formula & case & theory & remark & binding energy E_b of the silicon 2p3/2 level with respect to the vacuum level of the surface without adsorbates (calibrated to one measured line) [eV] & Si 2p3/2 relative binding energy (substrate line set to zero) [eV] \\
\hline
OH/H-terminated Si(100)-(2×1) (one of each per dimer, all OH on the same side of the dimer row) & surface Si atom (bonded to O and 2 Si, and to O of the adsorbate; 1.4 Å below the adsorbate-free surface's top heavy atom) beside reacted MeSO3H (split into CH4O2S (with no bond to the surface) and O (on Si)), coverage 0.85 per nm² & HSE06 ΔSCF on r2SCAN+rVV10 geometries & its lab check passed, but had no case like this; other products may be lower & 105.37 & 1.69 \\
dried amorphous SiO₂ surface with strained, exposed Si and a free OH density of 1.4 nm⁻² & surface Si atom (bonded to 4 O, and to F of the adsorbate; 1.5 Å below the adsorbate-free surface's top heavy atom) beside intact adsorbed XeF2, coverage 0.69 per nm² & HSE06 ΔSCF on r2SCAN+rVV10 geometries & its lab check passed, but had no case like this; one small patch, and a learned potential made the glass; the surface is metastable, as it has a lower form; at best metastable, as a reacted form is lower & 109.72 & 0.87 \\